Simulation summary

Within DFT (r2SCAN), a neutral vacant Pd site in HfPd3 in Pm-3m, #221 (32-atom cell) (remark: doubtful) is found to have a DOS near E_F (about ±0.4 eV) of 0.382 states/eV per atom.

A substitutional Nb impurity at the Ta site (15-fold site) in mu-phase Ta7Ni6 (1 in 28) was studied in hybrid DFT (HSE06), where its DOS near E_F (about ±0.4 eV) equals 0.626 states/eV per atom.

Within WC, Hf3Ge2 in P4/mbm, #127 is found to have a DOS near E_F (about ±0.4 eV) of 0.667 states/eV per atom.

The (010) face of Lu2Pt in Pnma, #62 (9.2 Å film) was studied in r2SCAN+SOC, where its DOS near E_F (about ±0.4 eV) equals 0.819 states/eV per atom.

Sb substituting for Sn (site 1 of 3) in Sr2MgGa3Sn4 in C222 (1 in 12) was studied in DFT-PBEsol, where its DOS near E_F (about ±0.4 eV) equals 0.363 states/eV per atom.

Au substituting for Rh in Nb6MnRh in Pm-3 (1 in 4) was studied in MS-B86bl, where its DOS near E_F (about ±0.4 eV) equals 0.887 states/eV per atom.

Within r2SCAN+SOC, neutral antisite Zn on the Pd sublattice (13-fold site) in Pd5AgZn4 in P4/mmm, #123 (40-atom cell) is found to have a DOS near E_F (about ±0.4 eV) of 0.259 states/eV per atom.

Within hybrid DFT (HSE06), B substituting for P in MnP-type WP in Pnma (1 in 16) is found to have a DOS near E_F (about ±0.4 eV) of 0.302 states/eV per atom.